Task: estimate the HSEsol result for LiScSe2 (space group P-3m1).
Answer: net magnetic moment 0.00 μB per atom

Task: estimate the HSEsol result for LuAlN2 (space group R-3m).
Answer: net magnetic moment 0.00 μB per atom

Task: estimate the r2SCAN+rVV10 result for KAuH2 (space group I4/mcm).
Answer: net magnetic moment 0.00 μB per atom

Q: What does PBE+D3 give for C3H4SeS (space group P-1)?
A: The net magnetic moment is 0.00 μB per atom.

Q: What does r2SCAN+rVV10 give for K2LiWCl6 (space group Fm-3m)?
A: The net magnetic moment is 0.00 μB per atom.

Q: What does r2SCAN meta-GGA give for PdRbH (space group Cmcm)?
A: The net magnetic moment is 0.00 μB per atom.

Task: estimate the r2SCAN meta-GGA result for OsV2Si (space group Ama2).
Answer: net magnetic moment 0.00 μB per atom

Q: What does r2SCAN meta-GGA give for Cr2VB2C (space group Cmmm) (remark: the magnetic order is undecided)?
A: The net magnetic moment is 0.00 μB per atom.